DFT results

Y6BiS4 in Cmcm by r²SCAN -> plasma energy 2.36 eV, Fermi-surface rms average of vF 2.73 ×10⁵ m/s, interconnect figure of merit ρλ 27.6 ×10⁻¹⁶ Ω m², smallest principal plasma frequency 2.15 eV, largest principal plasma frequency 2.66 eV, best-axis ρλ 22.8 ×10⁻¹⁶ Ω m²
Cu3Sc2Y3 in Immm by r²SCAN -> Y 4d PDOS per atom integrated over occupied states 2.3, yttrium 4d band centre (filled states only, Fermi level at zero) -1.85 eV, Sc 3d PDOS per atom integrated over occupied states 1.9, scandium 3d band centre (filled states only, Fermi level at zero) -0.99 eV, Cu 3d PDOS per atom integrated over occupied states 9.7, copper 3d band centre (filled states only, Fermi level at zero) -3.24 eV